First-principles data

crystal; symmetry; method; result
Ag7Al; #123; r2SCAN; "orbital-resolved DOS at EF for Ag 4d (eV⁻¹ per Ag atom) 0.046; orbital-resolved DOS at EF for Al 3p (eV⁻¹ per Al atom) 0.55"
ZnNi2SbO6; #146; r2SCAN+U; "orbital-resolved DOS at EF for Zn 3d (eV⁻¹ per Zn atom) 0.002; orbital-resolved DOS at EF for Ni 3d (eV⁻¹ per Ni atom) 0.049; orbital-resolved DOS at EF for Sb 5s (eV⁻¹ per Sb atom) 0.00; orbital-resolved DOS at EF for Sb 5p (eV⁻¹ per Sb atom) 0.002; orbital-resolved DOS at EF for O 2p (eV⁻¹ per O atom) 0.033"
Ti2GaGe; P21/m; r2SCAN; "orbital-resolved DOS at EF for Ti 3d (eV⁻¹ per Ti atom) 0.88; orbital-resolved DOS at EF for Ga 4s (eV⁻¹ per Ga atom) 0.003; orbital-resolved DOS at EF for Ga 4p (eV⁻¹ per Ga atom) 0.083; orbital-resolved DOS at EF for Ge 4s (eV⁻¹ per Ge atom) 0.003; orbital-resolved DOS at EF for Ge 4p (eV⁻¹ per Ge atom) 0.052"
Mg6Ni2In; #71; r2SCAN; "orbital-resolved DOS at EF for Ni 3d (eV⁻¹ per Ni atom) 0.55; orbital-resolved DOS at EF for In 5s (eV⁻¹ per In atom) 0.052; orbital-resolved DOS at EF for In 5p (eV⁻¹ per In atom) 0.55"
Cu6CoO8; #225; r2SCAN+U; "orbital-resolved DOS at EF for Cu 3d (eV⁻¹ per Cu atom) 0.17; orbital-resolved DOS at EF for Co 3d (eV⁻¹ per Co atom) 0.017; orbital-resolved DOS at EF for O 2p (eV⁻¹ per O atom) 0.29"
Na4AuTl; #69; r2SCAN; "orbital-resolved DOS at EF for Au 5d (eV⁻¹ per Au atom) 0.036; orbital-resolved DOS at EF for Tl 6s (eV⁻¹ per Tl atom) 0.047; orbital-resolved DOS at EF for Tl 6p (eV⁻¹ per Tl atom) 0.98"
DyAlGe; Cmcm; r2SCAN; "orbital-resolved DOS at EF for Dy 5d (eV⁻¹ per Dy atom) 0.36; orbital-resolved DOS at EF for Al 3p (eV⁻¹ per Al atom) 0.087; orbital-resolved DOS at EF for Ge 4s (eV⁻¹ per Ge atom) 0.017; orbital-resolved DOS at EF for Ge 4p (eV⁻¹ per Ge atom) 0.22"
Mg14AlSb; #38; r2SCAN; "orbital-resolved DOS at EF for Al 3p (eV⁻¹ per Al atom) 0.40; orbital-resolved DOS at EF for Sb 5s (eV⁻¹ per Sb atom) 0.043; orbital-resolved DOS at EF for Sb 5p (eV⁻¹ per Sb atom) 0.20"
Au2ZnGa; #15; r2SCAN; "orbital-resolved DOS at EF for Au 5d (eV⁻¹ per Au atom) 0.067; orbital-resolved DOS at EF for Zn 3d (eV⁻¹ per Zn atom) 0.006; orbital-resolved DOS at EF for Ga 4s (eV⁻¹ per Ga atom) 0.11; orbital-resolved DOS at EF for Ga 4p (eV⁻¹ per Ga atom) 0.34"
SrRh2Ge2; I4/mmm; r2SCAN; "orbital-resolved DOS at EF for Sr 4d (eV⁻¹ per Sr atom) 0.20; orbital-resolved DOS at EF for Rh 4d (eV⁻¹ per Rh atom) 0.27; orbital-resolved DOS at EF for Ge 4s (eV⁻¹ per Ge atom) 0.031; orbital-resolved DOS at EF for Ge 4p (eV⁻¹ per Ge atom) 0.21"
Li2CdSn; #216; r2SCAN; "orbital-resolved DOS at EF for Cd 4d (eV⁻¹ per Cd atom) 0.002; orbital-resolved DOS at EF for Sn 5s (eV⁻¹ per Sn atom) 0.011; orbital-resolved DOS at EF for Sn 5p (eV⁻¹ per Sn atom) 0.050"
La3Ir3Ga2; #63; r2SCAN; "orbital-resolved DOS at EF for La 5d (eV⁻¹ per La atom) 0.50; orbital-resolved DOS at EF for La 4f (eV⁻¹ per La atom) 0.071; orbital-resolved DOS at EF for Ir 5d (eV⁻¹ per Ir atom) 0.34; orbital-resolved DOS at EF for Ga 4s (eV⁻¹ per Ga atom) 0.046; orbital-resolved DOS at EF for Ga 4p (eV⁻¹ per Ga atom) 0.28"
Pd6AgZn2; #69; r2SCAN; "orbital-resolved DOS at EF for Pd 4d (eV⁻¹ per Pd atom) 0.42; orbital-resolved DOS at EF for Ag 4d (eV⁻¹ per Ag atom) 0.11; orbital-resolved DOS at EF for Zn 3d (eV⁻¹ per Zn atom) 0.006"
Sr3Ru2Sn7; #65; r2SCAN; "orbital-resolved DOS at EF for Sr 4d (eV⁻¹ per Sr atom) 0.42; orbital-resolved DOS at EF for Ru 4d (eV⁻¹ per Ru atom) 0.93; orbital-resolved DOS at EF for Sn 5s (eV⁻¹ per Sn atom) 0.075; orbital-resolved DOS at EF for Sn 5p (eV⁻¹ per Sn atom) 0.46"
TbCd2; P6/mmm; r2SCAN; "orbital-resolved DOS at EF for Tb 5d (eV⁻¹ per Tb atom) 1.25; orbital-resolved DOS at EF for Cd 4d (eV⁻¹ per Cd atom) 0.014"
Mg6RhAu5; Cmmm; r2SCAN; "orbital-resolved DOS at EF for Rh 4d (eV⁻¹ per Rh atom) 0.64; orbital-resolved DOS at EF for Au 5d (eV⁻¹ per Au atom) 0.054"
LaTe2S; #63; r2SCAN+rVV10; "orbital-resolved DOS at EF for La 5d (eV⁻¹ per La atom) 0.026; orbital-resolved DOS at EF for La 4f (eV⁻¹ per La atom) 0.021; orbital-resolved DOS at EF for Te 5s (eV⁻¹ per Te atom) 0.026; orbital-resolved DOS at EF for Te 5p (eV⁻¹ per Te atom) 0.25; orbital-resolved DOS at EF for S 3p (eV⁻¹ per S atom) 0.011"
SmAlGe; I41md; r2SCAN; "orbital-resolved DOS at EF for Sm 5d (eV⁻¹ per Sm atom) 0.088; orbital-resolved DOS at EF for Al 3p (eV⁻¹ per Al atom) 0.026; orbital-resolved DOS at EF for Ge 4s (eV⁻¹ per Ge atom) 0.004; orbital-resolved DOS at EF for Ge 4p (eV⁻¹ per Ge atom) 0.021"
RuCuZnAl; Pmmm; r2SCAN; "orbital-resolved DOS at EF for Ru 4d (eV⁻¹ per Ru atom) 0.59; orbital-resolved DOS at EF for Cu 3d (eV⁻¹ per Cu atom) 0.097; orbital-resolved DOS at EF for Zn 3d (eV⁻¹ per Zn atom) 0.014; orbital-resolved DOS at EF for Al 3p (eV⁻¹ per Al atom) 0.27"
Ta4MoSe10; #8; r2SCAN+rVV10; "orbital-resolved DOS at EF for Ta 5d (eV⁻¹ per Ta atom) 0.49; orbital-resolved DOS at EF for Mo 4d (eV⁻¹ per Mo atom) 0.23; orbital-resolved DOS at EF for Se 4p (eV⁻¹ per Se atom) 0.067"
V3Ge; #123; r2SCAN; "orbital-resolved DOS at EF for V 3d (eV⁻¹ per V atom) 1.06; orbital-resolved DOS at EF for Ge 4s (eV⁻¹ per Ge atom) 0.008; orbital-resolved DOS at EF for Ge 4p (eV⁻¹ per Ge atom) 0.13"
CuAuZn5; #74; r2SCAN; "orbital-resolved DOS at EF for Cu 3d (eV⁻¹ per Cu atom) 0.052; orbital-resolved DOS at EF for Au 5d (eV⁻¹ per Au atom) 0.042; orbital-resolved DOS at EF for Zn 3d (eV⁻¹ per Zn atom) 0.005"
YAl2; P63/mmc; r2SCAN; "orbital-resolved DOS at EF for Y 4d (eV⁻¹ per Y atom) 0.84; orbital-resolved DOS at EF for Al 3p (eV⁻¹ per Al atom) 0.22"
Ag5Au2Zn; #55; r2SCAN; "orbital-resolved DOS at EF for Ag 4d (eV⁻¹ per Ag atom) 0.043; orbital-resolved DOS at EF for Au 5d (eV⁻¹ per Au atom) 0.079; orbital-resolved DOS at EF for Zn 3d (eV⁻¹ per Zn atom) 0.005"